With B2GP-PLYP-D3(BJ)//ωB97X-D3(BJ), we obtain for the gas-phase dissociative ionization e⁻ + ZrCl2(OMe) → ZrCl(OMe) + Cl⁺ + 2 e⁻ (remark: not checked against measurements; a ground state's spin is unsure) a minimum energy thermochemically required for the reaction at 0 K of 18.30 eV. Calculations on the gas-phase dissociative ionization e⁻ + c-C3F6O → C3F5O⁺ (SMILES FC(F)(F)[C]1OC1(F)F) (rearranged) + F + 2 e⁻ (parent molecule: hexafluoropropylene oxide) with r2SCAN-D4//ωB97X-D3(BJ) yield a minimum energy thermochemically required for the reaction at 0 K of 13.43 eV. With B2GP-PLYP-D3(BJ)//ωB97X-D3(BJ), we obtain for the gas-phase dissociative ionization e⁻ + MoO2(OEt) → MoO(OEt) + O⁺ + 2 e⁻ (remark: not checked against measurements) a minimum energy thermochemically required for the reaction at 0 K of 20.22 eV. With ωB97M-V//ωB97X-D3(BJ), we obtain for the gas-phase ion-pair formation e⁻ + Rh(MeCp) → Rh⁺ + MeCp⁻ + e⁻ (remark: not checked against measurements; an atom's spin-orbit lowering may be too small) a minimum energy thermochemically required for the reaction at 0 K of 8.70 eV.